First-principles data

[r2SCAN+U+rVV10] GeI8Mn3 (R-3m): m* of holes parallel to the (001) plane = 1.4 m_0, mh* along c = 4.4 m_0
[r2SCAN] AgZnVO4 (I-4): m* of holes parallel to the (001) plane = 7.2 m_0, mh* along c = 8.9 m_0
[r2SCAN] BaCr2O7 (C2/c): hole effective mass at 9° from [10−1] = 18 m_0, hole eff. mass (21° from ab-plane normal) = 29 m_0, hole effective mass along b = 30 m_0
[r2SCAN+rVV10] Cl4PbSn (P21/c): hole effective mass along b = 0.55 m_0, hole effective mass at 3° from [101] = 0.57 m_0, hole effective mass at 3° from [10−1] = 1.1 m_0
[r2SCAN] K2O3Te (P-3): m* of holes parallel to the (001) plane = 5.6 m_0, mh* along c = 1.8 m_0
[r2SCAN] CuO6Ta2 (Pmmm): mh* along c = 2.3 m_0, hole effective mass along b = 3.0 m_0, hole effective mass along [100] = 8.5 m_0
[r2SCAN] NaScP2O7 (P21/c): hole effective mass along b = 2.4 m_0, hole eff. mass (11° from a) = 3.8 m_0, hole eff. mass (11° from ab-plane normal) = 8.9 m_0
[r2SCAN+U] MnNa2O7P2 (P1): hole eff. mass (7° from a) = 46 m_0
[r2SCAN] N2OTiZn2 (Cmc21): hole effective mass along [100] = 0.97 m_0, mh* along c = 1.6 m_0, hole effective mass along b = 7.0 m_0
[r2SCAN] Na3LiZnRuO6 (C2): hole eff. mass (2° from a) = 2.0 m_0, hole effective mass along b = 3.0 m_0, hole eff. mass (2° from ab-plane normal) = 21 m_0
[r2SCAN+rVV10] ClPbSTl (P3m1): m* of holes parallel to the (001) plane = 0.77 m_0, mh* along c = 0.26 m_0
[r2SCAN+rVV10] BiF5 (C2/c): hole effective mass mh* at 6° from the (100) normal = 13 m_0, hole effective mass at 6 degrees from the crystallographic c direction = 30 m_0, hole effective mass along b = 33 m_0